Calculated properties

monoclinic FePO4 (No. 14) / r²SCAN+U / formation energy -2.2 eV per atom [measured: FePO4 (heterosite, Pnma): formation enthalpy = -299.6 kcal/mol]
InSbSe (C2/m) / r²SCAN+rVV10 / formation energy -0.3 eV per atom
Ba2Sr2As2O (I4/mmm) / r²SCAN+rVV10 / formation energy -1.9 eV per atom
Ga2Se3 (P-3m1) / HSE06+D3 / formation energy -0.6 eV per atom [measured: Ga2Se3 (cubic, F-43m): formation enthalpy = -408.8 kJ/mol (298 K)]
lanthanum scandium silicide (LaScSi) (No. 139) / r2SCAN / formation energy -0.7 eV per atom
YIn(BO3)2 (No. 148) / HSE06 / formation energy -2.7 eV per atom
gadolinium zinc aluminum sulfide (Gd3ZnAlS7) (No. 173) / r2SCAN / formation energy -1.9 eV per atom
zinc telluride (ZnTe) (No. 216) / PBEsol / formation energy -0.4 eV per atom [measured: formation enthalpy = -120.5 kJ/mol (zincblende, 298 K)]
mercury iodide (HgI7) (No. 2) / r²SCAN+rVV10 / formation energy -0.1 eV per atom
ordered Mg0.25Zn0.75S (No. 215) / r²SCAN+rVV10 / formation energy -1.1 eV per atom
intermetallic Ba2IrGa (No. 160) / rev-vdW-DF2 / formation energy -0.4 eV per atom
intermetallic ScPtIn (No. 189) / r2SCAN / formation energy -1.0 eV per atom